First-principles data

Crystal & Symmetry & System & Functional & Remark & Binding energy (positive for attraction) [eV] \\
\hline
Cu & Fm$\bar{3}$m & P_Cu–S_Cu defect pair, 3.69 Å pair in a 108-site cell, parent sites 3.57 Å apart, 4 host atoms common to both first shells & RPBE on rescaled r2SCAN geometries & the same calculation in r2SCAN missed its lab check on indium's pairs in Cu and Ag & 0.077 \\